Computed values

reaction Rh(cod)Cp(g) + 13 HCOOH(g) → Rh(s) + 26 CO(g) + 43/2 H2(g), cod: 1,5-cyclooctadiene by rev-vdW-DF2 (remark: this method missed its lab check, putting depositions too far uphill) => electronic energy of reaction 32.03 eV, reaction free energy at 200 °C with each gas at 1 bar 4.02 eV, reaction free energy at 300 °C with each gas at 1 bar -0.65 eV, reaction free energy at 400 °C with each gas at 1 bar -5.36 eV
reaction 3 Ir(acac)(CO)2(g) + 5/3 Si3H8(g) → Ir3Si5(s) + 3 CH3C(O)CHCCH2(g) + 3/2 CO2(g) + 9/2 CO(g) + 20/3 H2(g) + 3/2 H2O(g), acac: acetylacetonate by RPBE//rev-vdW-DF2 (remark: this method missed its lab check, putting depositions too far uphill) => electronic energy of reaction 2.25 eV, reaction free energy at 200 °C with each gas at 1 bar -6.40 eV, reaction free energy at 300 °C with each gas at 1 bar -8.01 eV, reaction free energy at 400 °C with each gas at 1 bar -9.62 eV
reaction 3/4 WSi2(s) + WOCl4(g) → 1/2 SiO2(s) + 7/4 W(s) + SiCl4(g) by optB88-vdW//rev-vdW-DF2 (remark: this method missed its lab check, putting depositions too far uphill) => electronic energy of reaction -3.00 eV, reaction free energy at 200 °C with each gas at 1 bar -2.83 eV, reaction free energy at 300 °C with each gas at 1 bar -2.79 eV, reaction free energy at 400 °C with each gas at 1 bar -2.76 eV
reaction RuCp2(g) + 5 H2(g) → Ru(s) + 5 C2H4(g) by r2SCAN+rVV10//rev-vdW-DF2 (remark: this method missed its lab check, putting depositions too far uphill) => electronic energy of reaction -0.28 eV, reaction free energy at 200 °C with each gas at 1 bar 0.13 eV, reaction free energy at 300 °C with each gas at 1 bar 0.07 eV, reaction free energy at 400 °C with each gas at 1 bar 0.03 eV
reaction 17 NiSi(s) + Ni(tmeda)Cl2(g) → 9 Ni2Si(s) + 1/2 Si3N4(s) + 6 SiC(s) + 1/2 SiCl4(g) + 8 H2(g), tmeda: tetramethylethylenediamine by RPBE//rev-vdW-DF2 (remark: this method missed its lab check, putting depositions too far uphill) => electronic energy of reaction -2.18 eV, reaction free energy at 200 °C with each gas at 1 bar -8.14 eV, reaction free energy at 300 °C with each gas at 1 bar -9.02 eV, reaction free energy at 400 °C with each gas at 1 bar -9.89 eV
conversion of MoI4(g) + 3 SiH3N(CH3)2(g) into MoSi2(s) + SiI4(g) + 3 CH3NCH2(g) + 6 H2(g) by rev-vdW-DF2 (remark: this method missed its lab check, putting depositions too far uphill) => electronic energy of reaction 0.92 eV, reaction free energy at 200 °C with each gas at 1 bar -2.99 eV, reaction free energy at 300 °C with each gas at 1 bar -3.66 eV, reaction free energy at 400 °C with each gas at 1 bar -4.34 eV
reaction 2 Ru(Me-amd)2(CO)2(g) + 4 SiHCl3(g) → Ru2Si3(s) + SiCl4(g) + 4 CH3NCCH2(g) + 4 HCN(g) + 4 CO(g) + 4 H2(g) + 8 HCl(g), Me-amd: N,N'-dimethylacetamidinate by r2SCAN+rVV10//rev-vdW-DF2 (remark: this method missed its lab check, putting depositions too far uphill) => electronic energy of reaction 22.70 eV, reaction free energy at 200 °C with each gas at 1 bar 7.57 eV, reaction free energy at 300 °C with each gas at 1 bar 4.89 eV, reaction free energy at 400 °C with each gas at 1 bar 2.20 eV
the reaction 1/4 CoSi(s) + SiHCl3(g) → 1/4 CoSi2(s) + 3/4 SiCl4(g) + 1/2 H2(g) by rev-vdW-DF2 (remark: not checked against measurements) => electronic energy of reaction -0.05 eV, reaction free energy at 200 °C with each gas at 1 bar -0.12 eV, reaction free energy at 300 °C with each gas at 1 bar -0.13 eV, reaction free energy at 400 °C with each gas at 1 bar -0.14 eV